With r2SCAN+rVV10, we obtain for atomic N adsorbed on hydroxylated α-Al2O3(0001), with 15.3 bridging OH per nm² (coverage 0.73 per nm²) (remark: at best metastable, as a reacted form is lower in r2SCAN+rVV10) a shortest nonbonded N···O distance between adsorbate N and surface O of 2.96 Å.